Calculated properties

With r2SCAN+U, we obtain for Ca₃Cr₃(PO₄)₄ in P1̄ a bulk modulus of 78 GPa.

Calculations on RbScGeSe₃ in P2₁/m with r2SCAN+rVV10 yield an electron mass (along b) of 0.16 m_e, an electron mass (at 14° from a) of 1.4 m_e and an electron mass (at 14° from the normal to the ab plane) of 5.3 m_e.

With r2SCAN+rVV10, we obtain for C₁₁H₁₂N₂O₃S in P1̄ a hole mass (along b) of 4.7 m_e.

With r2SCAN, we obtain for PuClF in P6̄m2 a sizes of spin moments (with spin-orbit coupling, Pu) of 4.77 μB.

With r2SCAN+rVV10, we obtain for Cs₂RbLaBr₆ in P2₁/c a quadrupole coupling size (Rb) of 5.24 MHz, a highest NQR line (Rb) of 2.62 MHz, a field gradient Vzz (La) of 1.78 ×10²¹ V/m², a field gradient's asymmetry (La) of 0.15, a quadrupole coupling size (La) of 8.85 MHz and a highest NQR line (La) of 1.89 MHz.

With r2SCAN, we obtain for Zr₆GeAs₃P₂ in C2/m a plasma frequency of 3.43 eV, a rms Fermi velocity of 4.75 ×10⁵ m/s, a resistivity times mean free path of 21.5 ×10⁻¹⁶ Ω m², a lowest plasma frequency of 2.54 eV, a highest plasma frequency of 4.34 eV and a resistivity times mean free path along best axis of 14.6 ×10⁻¹⁶ Ω m².

Calculations on Ru₂Ge in Pnma with r2SCAN yield an absorption of a small sphere in water (400 to 700 nm) of 11 μm²/μm³ and an absorption of a small sphere in water (700 to 1350 nm) of 3.3 μm²/μm³.

With r2SCAN, we obtain for Tl₂CrHf₂S₆ in C2/m a mean Bader basin volume (Tl) of 30.3 Å³, a mean Bader basin volume (Cr) of 11.3 Å³, a mean Bader basin volume (Hf) of 12.2 Å³ and a mean Bader basin volume (S) of 27.5 Å³.